{"compound": "gas-phase ion-pair formation e⁻ + TaCl5(NCMe) → TaCl4(NCMe)⁺ + Cl⁻ + e⁻", "system": "NCMe: acetonitrile", "method": "ωB97M-V//ωB97X-D3(BJ)", "remark": "not checked against measurements", "thermochemical threshold energy at 0 K [eV]": 6.45}
{"compound": "Br atom elimination from TiOBr upon gas-phase electron capture to leave the TiO⁻ anion", "method": "B2GP-PLYP-D3(BJ)//ωB97X-D3(BJ)", "remark": "not checked against measurements", "thermochemical threshold energy at 0 K [eV]": 2.90}